First-principles data

WSnS2TeSe (P3m1, No. 156), neutral missing selenium atom, supercell size: 24 atoms
functional: rVV10
avg. 1NN radial relaxation around the defect (+ outward, − inward): 0.070 angstrom
displacement d_max of the most displaced host atom: 0.425 angstrom

GaIn3TeSe3 (Cm, No. 8), 2D slab, 2-layer
functional: HSE06@PBE
remark: doubtful
electron affinity (EA): 4.43 eV

NbTaN2 (P-6m2, No. 187)
functional: LDA
mean atomic volume: 10.5 A^3/atom

Sn3Si5 (Amm2, No. 38), indium on the tin site (site 2 of 3), sublattice concentration 1/12
functional: MACE-MPA-0 (machine-learned potential)
substitutional energy: 0.10 eV

BiSb3S3Te3 (Cm), sheet, 1 layer
functional: LDA
remark: doubtful
ionization energy: 5.40 eV

Pt2GeSi (Pmn21)
functional: PBEsol
a: 3.626 angstrom
b lattice parameter: 5.699 angstrom
c lattice constant: 5.993 angstrom
ρ: 13.16 g/cm³
avg. NN distance rNN: 2.455 angstrom
separation of the closest pair of atoms: 2.417 angstrom

NiCoFe2 (Cm, No. 8), (010)-oriented surface, film 3.8 angstroms in thickness
functional: PBE
surface energy per unit area: 2.32 J m-2

CuPt-ordered In2PAs (R3m, No. 160), silicon on the indium site (next to 3 As and 1 P), sublattice concentration 1/14
functional: PBE+D3
calculated HOMO-LUMO gap: 0.000 eV

Al2Mg3O6 (R3m, No. 160)
functional: SevenNet-l3i5 (machine-learned potential)
heat of formation: -2.74 eV atom⁻¹

AlInN2 (P3m1, No. 156), (11-20)-oriented surface, film 9.9 angstroms in thickness
functional: PBE
electron affinity (EA): 4.03 eV

WGeSi (C2/m, No. 12), gallium on the silicon site, sublattice concentration 1/12
functional: PBEsol
density of electronic states g(E) within roughly 0.4 eV on either side of the Fermi level: 0.207 states/eV per atom

WMoSe3Te (P3m1), Sb substituting for Te (next to 3 Mo), 1 in 6
functional: PBE+D3(BJ)
a: 3.320 angstrom
c lattice constant: 25.95 angstrom
avg. dopant–NN distance (3 neighbors): 2.786 angstrom
ΔV_atom/V_atom: -0.588 %

AuAg2 (C2/c, No. 15)
functional: LAK
calculated VBM–CBM gap: 0.00 eV

SnCdO3 (C2/m, No. 12), neutral missing tin atom, 30-atom supercell, referenced to the pure elements
functional: SevenNet-l3i5+D3(BJ) (machine-learned potential)
ΔEf: 10.04 eV

VTaO5 (Pnma, No. 62)
functional: WC
remark: doubtful: it includes the strain energy of another functional's geometry
heat of formation: -2.74 eV atom⁻¹

RuMo3Si4 (P-6m2, No. 187)
functional: AM05
density of electronic states g(E) within roughly 0.4 eV on either side of the Fermi level: 0.383 states/eV per atom

WMo (Cmmm)
functional: PBEsol
heat of formation: 0.00 eV atom⁻¹

rock salt CdS (Fm-3m, No. 225), (001)-oriented surface, film 10.8 angstroms in thickness
functional: PBE
remark: doubtful: it includes the strain energy of another functional's geometry
surface energy per unit area: 0.22 J m-2

fcc Pd, silver at a substitutional site, sublattice concentration 1/27
functional: SCAN
remark: doubtful
density of electronic states g(E) within roughly 0.4 eV on either side of the Fermi level: 1.448 states/eV per atom

Al2NP (R3m, No. 160), (11-20)-oriented surface, film 10.3 angstroms in thickness
functional: PBEsol
calculated smallest valence-to-conduction band gap at the same k-point: 0.737 eV

zinc blende GaAs (F-43m, No. 216)
functional: PBE
a: 5.768 angstrom
experimental value: a = 5.653 Å (zincblende, 300 K)

Ni4Fe (C2/m, No. 12), cobalt on the nickel site, sublattice concentration 1/24
functional: PBE
density of electronic states g(E) within roughly 0.4 eV on either side of the Fermi level: 1.146 states/eV per atom
spin polarization P close to the Fermi level: -61.95 %
total magnetic moment per cell: 32.7 μB
largest single-site spin moment (m_max): 2.802 μB

Na3PS4 (I-43m, No. 217), (001)-oriented surface, film 6.9 angstroms in thickness
functional: PBEsol
electron affinity (EA): 3.29 eV

VNb4Se8 (P63/mmc, No. 194), phosphorus on the selenium site (3-fold site), sublattice concentration 1/16
functional: PET-OMat-S (machine-learned potential)
substitutional energy: 1.27 eV

In2CuPS2 (I-4m2, No. 119), (100)-oriented surface, film 4.0 angstroms in thickness
functional: PBEsol
electron affinity (EA): 4.24 eV

W2GeSi3 (Cmmm), neutral Ge-on-Si antisite (next to 1 Ge, 4 Si and 5 W), 24-atom cell
functional: PBE
density of electronic states g(E) within roughly 0.4 eV on either side of the Fermi level: 0.173 states/eV per atom

AlGaP2 (R3m, No. 160), (11-20)-oriented surface, film 11.7 angstroms in thickness
functional: WC
remark: doubtful: it includes the strain energy of another functional's geometry
surface energy per unit area: 0.98 J m-2

GeBiSbTe4 (R3m)
functional: rev-vdW-DF2
heat of formation: -0.15 eV atom⁻¹

NiSi2 (Fm-3m, No. 225), (110)-oriented surface, film 9.6 angstroms in thickness
functional: PBE
density of electronic states g(E) within roughly 0.2 eV on either side of the Fermi level: 0.269 states/eV per atom

Au (Fm-3m, No. 225), (111)-oriented surface, film 21.2 angstroms in thickness
functional: PBEsol
density of electronic states g(E) within roughly 0.2 eV on either side of the Fermi level: 0.300 states/eV per atom

Mg2SnSiN4 (I-4), neutral Sn-on-Si antisite, 40-atom cell, from the pure elements
functional: MACE-MPA-0 (machine-learned potential)
ΔEf: 3.55 eV

Si7CGe6 (Cm, No. 8), gallium on the silicon site (site 3 of 7), doped with 14.3% gallium
functional: revPBE
density of electronic states g(E) within roughly 0.4 eV on either side of the Fermi level: 0.157 states/eV per atom